intermetallic ReBe₂ (P6₃/mmc, No. 194), (0001)-oriented single crystal, current in the (0001) plane at 90° to [112̄0], completely diffuse boundary scattering at the surfaces | r2SCAN + a Boltzmann size-effect model (remark: not checked against measurements; its bulk resistivity comes from a calculation that missed its lab check) | square-wire resistivity at 295 K (5 nm wide) 37.7 μΩ cm | square-wire resistivity at 295 K (10 nm wide) 27.2 μΩ cm | square-wire resistivity at 295 K (20 nm wide) 22.0 μΩ cm
dissociative electron ionisation of an isolated SO₂F molecule into SO₂⁺, atomic fluorine and 2 outgoing electrons | B2GP-PLYP-D3(BJ)//ωB97X-D3(BJ) (remark: not checked against measurements) | thermochemical threshold energy at 0 K 13.95 eV
WZ AlN(0001) between Zr-terminated ZrB₂(0001) plates with no voltage across them, single-domain film of 8 cation layers, abrupt interfaces, AlB₂-type ZrB₂ coherently strained to the film | PBEsol with a finer k-mesh on r2SCAN+rVV10 geometries (remark: the same calculation in r2SCAN+rVV10 missed its lab check; includes any change in the interface's bonding) | change in the electron barrier on polarization switching (pointing away from the electrode minus toward it) -2.08 eV
O + Os system (two neutral atoms in free space), lowest potential curve found, separated-atom asymptote set to zero | scalar-relativistic PBE0 (remark: not checked against measurements) | interaction energy (0.5 Å apart) 895.9 eV | interaction energy (0.6 Å apart) 485.1 eV | interaction energy (0.7 Å apart) 264.6 eV
m-hafnium(IV) oxide, pair made of a La dopant on a Hf site and H in an interstitial position, charge -1, spin 1/2, about C1 symmetry, nucleus: La with 7 O at 2.24 to 2.48 Å and 1 H at 2.83 Å, part of the defect, 3.51 Å from the atom with the most spin | PBEsol on HSE06 geometries (remark: hardly checked against measurements for such a metal; this charge is never the stable one; the isotropic part lacks core polarization) | isotropic ¹³⁹La hyperfine coupling a -2.31 MHz | axial ¹³⁹La hyperfine coupling b (A∥ = a + 2b) 1.07 MHz
amorphous SiO₂ surface with 4.1 OH groups per nm² after bis(tert-butylimido)bis(dimethylamido)molybdenum reacts with O-H* to form O-Mo(NtBu)2(NMe2)* and release dimethylamine, reaction Mo(NtBu)2(NMe2)* + H2 → MoH(NtBu)2* + HNMe2, A = 1.45 nm², P = 10 Pa | transition-state theory on optB88-vdW//r2SCAN+rVV10 (remark: not checked against measurements; one patch of a glass that a learned potential made; the slab has a lower form) | log10 of the net rate per site in s⁻¹, ignoring competing reactions (150 °C) -12.1 | log10 of the net rate per site in s⁻¹, ignoring competing reactions (250 °C) -9.3 | log10 of the net rate per site in s⁻¹, ignoring competing reactions (350 °C) -7.4 | log10 of the net rate per site in s⁻¹, ignoring competing reactions (450 °C) -6.0
zinc-blende GaSb (F-43m), Fe on Ga's site, in the growth that favours it most, with chemical potentials relative to the elements of -0.05 eV for Fe and -0.42 eV for Ga | r2SCAN+rVV10 with HSE06 band edges (remark: an unsure finite-size correction; not checked against measurements) | formation energy with Fermi level at valence band top (charge 0) 1.36 eV | formation energy with Fermi level at valence band top (charge -1) 1.67 eV | formation energy with Fermi level at valence band top (charge -2) 2.58 eV | formation energy with Fermi level at valence band top (charge -3) 4.31 eV | formation energy with Fermi level in mid gap 1.23 eV
C (Fd-3m), La on C's site, charge -1, no free-carrier scattering, 1e20 defects/cm³ | HSE06 (partly with r2SCAN force constants) + T-matrix and Boltzmann transport (remark: the same calculation in r2SCAN missed its lab check on dopants that give free carriers; from a small supercell, whose images affect the defect strongly) | lattice thermal conductivity at 300 K (with only the defect's mass change) 548 W/(m K) | lattice thermal conductivity at 300 K (with only the defect's force-constant change) 602 W/(m K)
AlN (wurtzite), B content 16.7% of cation sites, (0001) film under +3% biaxial strain, one quasirandom Al₄₀B₈N₄₈ supercell, lowest of the unconstrained polarization-reversal paths found, 48 f.u. reversed | GGA-PBEsol (remark: not checked against measurements) | switching barrier 66.3 meV per formula unit
wurtzite ZnO(101̄0) (initially clean) at a coverage of 1.5 HCl/nm², cell area 1.34 nm² | r2SCAN+rVV10 | highest occupied level of the slab (relative to vacuum) -6.76 eV | lowest unoccupied level of the slab (relative to vacuum) -5.45 eV
the gas-phase reaction Ga(NH2) → Ga + NH2 | r2SCAN-D4//PBE0-D3(BJ) (remark: not checked against measurements) | bond dissociation enthalpy at 298 K 349.2 kJ/mol
4H-SiC (P63mc), N on C's site next to a vacancy of C, 4H polytype, charge 0, spin 1/2, on the hexagonal site of C and the quasi-cubic site of C, about Cs symmetry, nucleus: N with 3 Si at 1.79 to 1.80 Å, part of the defect, 3.62 Å from the atom with the most spin | r2SCAN on HSE06 geometries | quadrupole coupling eQVzz/h of ¹⁴N -1.82 MHz | net spin on the atom (in its Voronoi cell) -0.005 electrons
diamond-cubic Ge (Fd-3m), Al migration by the interstitial mechanism, path: the lowest for long-range travel, charge +1 | HSE | migration barrier 1.11 eV
the reaction SiBr2I* → SiBrI* + Br* on Si-terminated tetragonal WSi2(112) | RPBE//rev-vdW-DF2 (remark: the saddle is mainly another motion than the bond's breaking) | activation barrier from the adsorbed reactant 0.39 eV
bare non-crystalline InGaZnO₄, Cl atom (bonded to B) of intact adsorbed BCl3, coverage 0.86 × 10¹⁴ cm⁻² | r2SCAN+rVV10 (remark: one small patch, and a learned potential made the glass; partly dissociated, with a bond stretched by over 18%; at best metastable, as a reacted form is lower) | bond length Cl-B 1.77 Å | height above the adsorbate-free surface's top heavy atom 1.9 Å
nickel monoaluminide (NiAl) (Pm3̄m, No. 221), randomly distributed Ni_Al substitutional defects, 11.8 defects per 100 lattice sites, i.e. 24% of the Al sublattice | GGA-PBEsol (remark: a cell changed shape, which a film might not allow) | typical distance from Al to the nearest Al 2.75 Å | typical distance from Al to the nearest Ni 2.41 Å | typical distance from Ni to the nearest Ni 2.46 Å
S + Sr system (two neutral atoms in free space), lowest-lying state found, unrestricted orbitals | scalar-relativistic r2SCAN | net number of unpaired spins (1.1 Å apart) 2 | net number of unpaired spins (1.2 Å apart) 2 | net number of unpaired spins (1.3 Å apart) 0.00 | net number of unpaired spins (1.4 Å apart) 2 | net number of unpaired spins (1.5 Å apart) 2 | net number of unpaired spins (1.6 Å apart) 0.00
gas-phase reaction Sn(OiPr)2 → Sn(OH)(OiPr) + propene | CCSD(T)//PBE0-D3(BJ) (remark: not checked against measurements) | reaction enthalpy at 298 K 58.2 kJ/mol
HfO₂:Ca (Pca2₁, 3.12% cation-site substitution, 1.56% of O sites vacant for charge balance), Hf₃₁CaO₆₃ SQS supercell, one configuration, matched to the polar phase's (001) plane at -2% biaxial strain, own lowest-energy orientation | r2SCAN+rVV10 | volume per cation site 33.18 Å³ | mean in-plane stress (positive if tensile) -1.1 GPa
splitting of AsCl₂(NCO)⁺ in vacuum into neutral AsCl₂ and the NCO cation | ωB97M-V//ωB97X-D3(BJ) (remark: not checked against measurements) | dissociation energy at 0 K 4.65 eV
B20 CoSi (P213) | rev-vdW-DF2 | energy of formation -0.6 eV/atom; vs observed: formation enthalpy = -24 kcal/mol (FeSi type)
amorphous In-Ga-Zn oxide (In:Ga:Zn = 1:3:2), O atom (bonded to 2 Ga and 1 Zn; 3.63 Å from the defect) at an O vacancy holding two H (charge +2; as one H on metal and a hydroxyl; the missing O was bonded to 2 In and 1 Ga; nearest metals Ga at 1.9 Å, In at 2.1 Å, In at 2.2 Å, Ga at 3.2 Å and Ga at 3.2 Å) | r²SCAN (remark: such values missed their lab check; a learned potential made the glass) | quadrupole coupling C_Q of ¹⁷O 4.10 MHz | field-gradient asymmetry η 0.65
gaseous nBuNH2⁺, doublet, cation of: butylamine | ωB97X-D3(BJ) | shortest C-H bond length 1.098 Å | longest C-H bond length 1.117 Å | shortest C-C bond length 1.522 Å | longest C-C bond length 1.554 Å | C-N bond length 1.414 Å | N-H bond length 1.020 Å
gas-phase dissociation AlF3(SMe2) → AlF2(SMe2) + F | CCSD(T)//ωB97X-D3(BJ) (remark: not checked against measurements) | bond dissociation energy at 0 K 7.08 eV